According to GGA-PBEsol, a (100)-oriented surface of orthorhombic OsB₂ (Pmmn) (8.6-Å-thick slab) has a density of states within about 0.2 eV of the Fermi level of 0.246 states/eV per atom. At the r2SCAN meta-GGA level, a (010)-oriented surface of orthorhombic IrGe (Pnma) (5.3-Å-thick slab) shows a density of states within about 0.2 eV of the Fermi level of 0.415 states/eV per atom. At the GGA-PBEsol level, an atomically thin sheet of rhombohedral InGaS₂ (R3m) (2L) (remark: doubtful) shows an electron affinity of 4.9 eV. At the GLLB-SC level, the (0001) surface of alpha-Ga2O3 (R-3c) (9.0 Å film) shows a calculated band gap of 5.4 eV. When bulk Ga2O3 (α, corundum, R-3c) is measured, the band gap is 5.1 eV.